Crystal; Space group; Case; Theory; Work function [eV]
tetragonal intermetallic Mg3Au2Sn (101) surface; P4/mmm, #123; outermost layer Au, subsurface Mg; r2SCAN; 3.95
Zr3Sb; I-4; (101) surface, ending in Zr over Zr and Sb; r2SCAN; 3.41